- HgCdTe₂ [P4̄m2]: r2SCAN+rVV10 G-modulus 13 GPa, Young's modulus E 37 GPa
- NiIn7V8O32 [C2/m]: HSE06 E_f -2.07 eV/atom
- ErNi4In [F-43m], interstitial O: r²SCAN (remark: 4f moments left out) binding energy Eb of one inserted O atom 1.63 eV, relaxation volume of one O interstitial 11.1 Å3, change in total magnetic moment of the cell on adding one O atom 0.00 Bohr magnetons
- BaAg2O4 [I41/a]: r2SCAN+U particle elongation (Gibbs–Wulff construction) 1.11, flatness of the crystal's equilibrium form 1, area fraction of the dominant facet family in the Wulff shape 59 %, Wulff-averaged surface energy 1.00 J m⁻², formation energy of a 5-nanometer particle -1.037 eV/atom, sphericity Ψ of the equilibrium particle shape 0.93
- HfGeSe [P4/nmm]: r²SCAN surface energy of the most stable facet and termination 0.27 J m⁻², electron work function for the energetically most favorable surface orientation and termination 4.69 eV
- SrRh₄Bi₁₂(1 1 0) surface [Im3̄]: r2SCAN+rVV10 WF 4.28 eV
- Mg₈Cd₄Zn₄OS₁₅ [Cm]: r2SCANh calculated band gap with SOC 3.11 eV, ρ_calc 3.37 g cm⁻³, energy above the convex hull of competing phases 70 meV per atom
- Na₂Zn₂C₁₂O₁₂·2H₂O [P2₁/c]: HSE06 calculated band-gap energy 4.58 eV
- Tm₄Ir₇Ge₆ [Im3̄m]: r²SCAN formation energy of the most stable exchange antisite pair 2.42 eV
- TlMo₃Te₃ [P6₃/m]: PBEsol magnetic moment 0.00 μB/atom
- Rb₃BiSe₃ [P2₁3]: r2SCANh E_f -1.14 eV/atom
- La7LuAg8O16 [P-1]: r2SCANh calculated band-gap energy 3.93 eV
- Cs₂RuO₄ (cesium ruthenate(VI)) [Pnma]: r2SCAN+rVV10 E_f -1.53 eV/atom
- MgHg₄Se₅ [I4̄]: r2SCAN+rVV10 average volume per atom 28.4 Å³ per atom
- SrPtIn₂ [Cmcm]: r²SCAN G-modulus 30 GPa, Young's modulus E 77 GPa
- La2Sc2O [P-3m1]: r²SCAN bulk elastic modulus 45 GPa
- MgCdZn₂S₄ [Pc]: DD-RSH-CAM with spin-orbit coupling calculated difference between the lowest direct and fundamental band gaps (E_dir − Eg) in DD-RSH-CAM 0.00 eV
- Nb₃Cr₃N(1 1 1) surface [Fd3̄m]: r2SCAN+rVV10 surface energy γ 2.70 J m⁻²
- LaVSb₃ [Pbcm]: r2SCAN+rVV10 (remark: another defect is cheaper) formation energy of the most stable exchange antisite pair 3.36 eV
- Sr17Cu18ZnP18 [C2], (021) surface: r²SCAN surface energy γ 0.91 J m⁻²
- Ba8Ge7O21(SO3) [P1]: HSE06 magnetic moment 0.00 μB/atom
- Na₂HfS₃ [C2/m]: G0W0 from r2SCAN, before the exciton calculated G₀W₀ quasiparticle gap (excitonic effects neglected) 3.56 eV
- MnPt2 [I41/amd]: r²SCAN G-modulus 89 GPa, Young's modulus E 234 GPa
- SrCoAl₄ [Pmma]: r²SCAN average volume per atom 18.9 Å³ per atom